First-principles data

When the recoil ejection of SiO3 from the surface of (10-10) surface of β-phase Si<sub>3</sub>N<sub>4</sub>, originally clean, then O-substituted (2 N replaced by 3 O, 3.0 per nm²) (27.13 eV outward normal kick, whole SiO<sub>3</sub> moiety with shared ligands, anchored by 1 Si-N and 3 O-Si bonds, Si 1.04 Å below the highest atom, 1.32 nm² cell, 0 K, 1 trajectory) is calculated with r2SCAN molecular dynamics, the kinetic energy of the SiO<sub>3</sub> centre-of-mass motion normal to the surface after 66.2 fs is 5.75 eV, the kinetic energy of the SiO<sub>3</sub> centre-of-mass motion normal to the surface after 78.61 fs is 4.76 eV, the kinetic energy of the SiO<sub>3</sub> centre-of-mass motion normal to the surface after 93.87 fs is 4.04 eV and the kinetic energy of the SiO<sub>3</sub> centre-of-mass motion normal to the surface after 110.17 fs is 3.87 eV.